Sn₂NS in #123 by PBEsol → enthalpy of formation 0.3 eV atom⁻¹
PtNiSi₂ in #31 by TPSS (remark: doubtful: it includes the strain energy of another functional's geometry) → enthalpy of formation -0.6 eV atom⁻¹
Ga2ScInN4 in R3m by PBE → enthalpy of formation -0.3 eV atom⁻¹
RuPdIr₂Ge₄ in #6 by PBE (remark: doubtful: it includes the strain energy of another functional's geometry) → enthalpy of formation -0.3 eV atom⁻¹
Ba₂ZrSnO₆ in #123 by PBE → enthalpy of formation -2.8 eV atom⁻¹
HfZrSe4 in Pmmn by r2SCAN (remark: doubtful: it includes the strain energy of another functional's geometry) → enthalpy of formation -1.2 eV atom⁻¹
scandium aluminate in #146, ordered, space group R3, 50% unlike pairs by SevenNet-0 (machine-learned potential) → enthalpy of formation -3.2 eV atom⁻¹
ordered Ga₀.₅In₀.₅Sb in #156 by PBEsol → enthalpy of formation -0.1 eV atom⁻¹
Gd₃Mn₆Co₅B₄ in #191 by PBE+U → enthalpy of formation -0.2 eV atom⁻¹
RuPdNiSi6 in P3m1 by r2SCAN (remark: doubtful: it includes the strain energy of another functional's geometry) → enthalpy of formation -0.3 eV atom⁻¹
YInSc₈Ga₂N₁₂ in #12 by r2SCAN → enthalpy of formation -1.6 eV atom⁻¹
PdNiSn₂ in #11 by LDA (remark: doubtful: it includes the strain energy of another functional's geometry) → enthalpy of formation -0.4 eV atom⁻¹
BiSbTe₃ in #160, ordered, space group R3m, 50% unlike pairs by PET-OMat-S+D3(BJ) (machine-learned potential) → enthalpy of formation -0.2 eV atom⁻¹
TiW₂TaSi₄ in #25 by PBE (remark: doubtful: it includes the strain energy of another functional's geometry) → enthalpy of formation -0.2 eV atom⁻¹
ordered Mg₀.₅Hg₀.₅Te₅ in #12 by PBEsol → enthalpy of formation 0.0 eV atom⁻¹
TaRu₃N₄ in #164 by PET-OMat-S (machine-learned potential) → enthalpy of formation 0.2 eV atom⁻¹
Sr₃LaTaAl₃O₁₂ in #38 by PBEsol → enthalpy of formation -3.1 eV atom⁻¹
CoPtAl₂ in #123 by LAK (remark: doubtful: it includes the strain energy of another functional's geometry) → enthalpy of formation -0.7 eV atom⁻¹
TiTaC₂ in #166 by MACE-MPA-0 (machine-learned potential) → enthalpy of formation -0.8 eV atom⁻¹
rocksalt vanadium nitride by optB86b-vdW (remark: doubtful: it includes the strain energy of another functional's geometry) → enthalpy of formation -1.2 eV atom⁻¹; vs measured: formation enthalpy -218 kJ/mol (face centred cubic)
ordered HfNiGe₀.₅Si₁.₅ in #6 by SevenNet-l3i5 (machine-learned potential) (remark: doubtful: it relaxed to a cell whose proportions differ from the given one's by over 8%) → enthalpy of formation -0.4 eV atom⁻¹
Cs₂AuO₄ in #139 by SevenNet-l3i5 (machine-learned potential) → enthalpy of formation -0.4 eV atom⁻¹
ordered Cd₀.₅Zn₀.₅S₀.₇₅Te₀.₂₅ in #47 by PBEsol → enthalpy of formation -0.3 eV atom⁻¹
ordered ReTe₁.₇₅S₀.₂₅ in #8 by rev-vdW-DF2 (remark: doubtful) → enthalpy of formation 0.0 eV atom⁻¹